Computed values

Formula, Space group, Theory, Result
Sc4YS4, "C2/m, monoclinic", r2SCAN, interband ε2 (3 eV) 3.7; interband ε2 (5 eV) 4.0
HfSc2S4, "Cmmm, orthorhombic", r2SCAN, interband ε2 (0.5 eV) 7.0; interband ε2 (0.75 eV) 2.5; interband ε2 (1 eV) 5.2; interband ε2 (1.25 eV) 5.9; interband ε2 (1.5 eV) 3.9; interband ε2 (2 eV) 1.6
Sn2AuAgBa, "I-4m2, tetragonal", r2SCAN, interband ε2 (3 eV) 13; interband ε2 (5 eV) 6.2
Y2Ag2Ga3, Cmcm, r2SCAN, interband ε2 (0.5 eV) 63; interband ε2 (0.75 eV) 38; interband ε2 (1 eV) 29; interband ε2 (1.25 eV) 17; interband ε2 (1.5 eV) 17; interband ε2 (2 eV) 15
ZnMoTi3, "Cmcm, orthorhombic", r2SCAN, interband ε2 (0.5 eV) 97; interband ε2 (0.75 eV) 59; interband ε2 (1 eV) 49; interband ε2 (1.25 eV) 43; interband ε2 (1.5 eV) 41; interband ε2 (2 eV) 28
La4Ca2Sb3N2, "I4/mmm, tetragonal", r2SCAN+rVV10, interband ε2 (0.5 eV) 5.5; interband ε2 (0.75 eV) 1.1; interband ε2 (1 eV) 0.35; interband ε2 (1.25 eV) 4.0; interband ε2 (1.5 eV) 5.7; interband ε2 (2 eV) 5.2
PtMoV2, "P4/mmm, tetragonal", r2SCAN, interband ε2 (3 eV) 22; interband ε2 (5 eV) 12
Rh4Sr3Sb4, "Immm, orthorhombic", r2SCAN, interband ε2 (3 eV) 7.6; interband ε2 (5 eV) 6.1
Sc4O3N, Pm-3m, r2SCAN, interband ε2 (0.5 eV) 37; interband ε2 (0.75 eV) 7.0; interband ε2 (1 eV) 3.4; interband ε2 (1.25 eV) 1.8; interband ε2 (1.5 eV) 1.5; interband ε2 (2 eV) 0.86
Al6ZrSc2, "P6/mmm, hexagonal", r2SCAN, interband ε2 (3 eV) 23; interband ε2 (5 eV) 11
Fe4Ti3Zr, "P4/mmm, tetragonal", r2SCAN, interband ε2 (0.5 eV) 38; interband ε2 (0.75 eV) 29; interband ε2 (1 eV) 21; interband ε2 (1.25 eV) 20; interband ε2 (1.5 eV) 19; interband ε2 (2 eV) 18
Cu4ZrSc2Ge4, "Immm, orthorhombic", r2SCAN, interband ε2 (0.5 eV) 34; interband ε2 (0.75 eV) 28; interband ε2 (1 eV) 24; interband ε2 (1.25 eV) 23; interband ε2 (1.5 eV) 18; interband ε2 (2 eV) 21
Rh9La2Ca, "R-3m, rhombohedral", r2SCAN, interband ε2 (0.5 eV) 90; interband ε2 (0.75 eV) 58; interband ε2 (1 eV) 49; interband ε2 (1.25 eV) 41; interband ε2 (1.5 eV) 43; interband ε2 (2 eV) 27
AuYSi2, "Cmcm, orthorhombic", r2SCAN, interband ε2 (0.5 eV) 55; interband ε2 (0.75 eV) 39; interband ε2 (1 eV) 33; interband ε2 (1.25 eV) 28; interband ε2 (1.5 eV) 24; interband ε2 (2 eV) 21
ZnAgMg6, "I4/mmm, tetragonal", r2SCAN, interband ε2 (3 eV) 3.2; interband ε2 (5 eV) 0.76
BiCuBaAs, "P4/nmm, tetragonal", r2SCAN+rVV10, interband ε2 (3 eV) 8.9; interband ε2 (5 eV) 6.7